Relaxed structures from a DFT study of the gas-phase protolysis Cu(P(CH3)3)Cp + HCl → Cu(P(CH3)3)Cl + CpH

They can include metastable forms and fragments. Learned potentials proposed many of the starting structures.

The products' complex (8 C, 1 Cl, 1 Cu, 15 H and 1 P atoms, singlet), relaxed in ωB97X-D3(BJ):
26
pbc="F F F"
Cu -0.589 -0.833 -0.051
C 0.937 -0.269 -2.983
H 1.443 0.433 -3.663
H -0.09 -0.459 -3.329
H 1.48 -1.225 -2.975
P 0.829 0.388 -1.292
C 0.083 2.028 -1.538
H 0.638 2.624 -2.279
H -0.953 1.873 -1.874
H 0.057 2.567 -0.579
C 2.561 0.772 -0.87
H 3.138 -0.162 -0.797
H 2.597 1.274 0.109
H 3.029 1.424 -1.624
C 0.04 -1.304 1.89
H 1.022 -1.77 1.786
C -1.184 -1.91 1.657
H -1.335 -2.938 1.321
C -2.281 -1.071 2.271
H -2.771 -1.622 3.096
C -1.533 0.128 2.794
H -2.018 0.986 3.265
C -0.21 -0.018 2.587
H 0.572 0.692 2.865
Cl -2.395 -0.798 -1.333
H -3.068 -0.808 1.544
